First-principles data

According to PBE, a sheet of PtZrSSe3 (ε_biax = +0.75% in plane) (remark: doubtful) has an electron affinity χ of 4.9 eV. According to WC, a sheet of InSbSeTe2 (ε_biax = +6% in plane) (remark: doubtful) has an electron affinity χ of 5.2 eV. At the PBE level, a sheet of Bi3SbTe6 (ε_biax = +1.2% in plane) shows an electron affinity χ of 4.5 eV. According to PBE, a sheet of Cr2IBr5 (ε_biax = +2% in plane) (remark: doubtful) has an electron affinity χ of 4.7 eV. According to PBEsol, a sheet of BiVBr6 (uniaxial ε = +3% along the shortest lattice translation) has an electron affinity χ of 5.4 eV. According to PBE, a sheet of ScSbSeTe2 (remark: doubtful) has an electron affinity χ of 5.0 eV. At the PBE level, a sheet of Hf2SnS3Se3 (ε_biax = +1.5% in plane) shows an electron affinity χ of 5.6 eV. At the revPBE level, a sheet of HfSnSiGeTe8 (remark: doubtful) shows an electron affinity χ of 4.5 eV.